When a C atom (in C7H13HfN2; bonded to H, 2 C and Hf; one of 5 alike) of the adsorbed product of the step O-Hf(C5H5)(NMe2)2* + NH3 → O-Hf(C5H5)(NH2)(NMe2)* + HNMe2 (earlier: HfCp(NMe2)3 binds at O-H and loses NMe2 as HNMe2) on α-cristobalite SiO2 (101) with silanol number αOH = 4.9 nm⁻² (single silanols) (surface coverage 0.61 nm⁻²) is calculated with r2SCAN on r2SCAN+rVV10 geometries (remark: the product may have lower forms), the ground-state Bader charge of C is -0.19 e, the Bader charge of C with the core hole (hole charge included) is -1.28 e, the ΔN_Bader of the adsorbate (core-hole state minus ground state, overestimates charge transfer) is 0.10 and the initial-state C 1s CLS range over like atoms (max − min) is 0.12 eV.

We ran LAK on r2SCAN geometries on an O atom (bonded to 1 In, 1 Ga and 2 Zn; 3.91 Å from the defect) at interstitial H (charge -1; as a hydroxyl; nearest metals Ga at 2.4 Å, Ga at 2.5 Å, Ga at 2.7 Å, In at 2.8 Å and Ga at 2.9 Å) in InGaZnO4 (amorphous) (remark: such values missed their lab check; a learned potential made the glass; it may ionize in a larger cell; metals trap two of the electrons, and in HSE06 such forms are almost never as stable as charge +1) and found that its nuclear quadrupole coupling constant C_Q of ¹⁷O is -2.59 MHz.

We ran DFT (r2SCAN) on an unsupported nanowire of diameter 0.49 nm with its axis along [0001], made of Ru (ruthenium) in P63/mmc, no. 194 (6 atoms per unit cell) (remark: magnetic here, unlike the bulk, perhaps spuriously) and found that its density of states at the Fermi level is 0.813 states/(eV atom).